Simulation summary

VTaSe4 (space group P-6m2), under -0.8% of biaxial strain in the (0001) plane by GGA-PBE → density of states within about 0.4 eV of the Fermi level 0.543 states/eV per atom, spin polarisation near the Fermi level -14.44 %, largest spin moment on one atom 1.139 μB
Ga3P2As(100) slab (space group No. 119), film thickness 3.9 Å by PW91 → electron affinity 3.43 eV
TaWN2 (space group No. 25), O_N (next to 4 Ta and 2 W), O doping level: 25% by GGA-PBE → density of states within about 0.4 eV of the Fermi level 0.529 states/eV per atom
ordered Cd0.5Zn0.5Te(11-20) slab (space group No. 160), film thickness 6.8 Å by GGA-PBE → mean distance to the nearest neighbour 2.679 Å, distance between the film's outermost nuclei 5.032 Å, shortest distance between two atoms 2.613 Å
TaVH (space group No. 8) by MACE-MPA-0 (machine-learned potential) → volume 11.5 Å³/atom
TiSiC2 (space group No. 8) by GGA-PBE → formation energy -0.13 eV/atom
In2NAs (space group P3m1) by GGA-PBE → formation energy 0.16 eV/atom
CoCu (space group P-3m1) by GGA-PBE (remark: without LO-TO splitting) → highest zone-center phonon 302 cm-1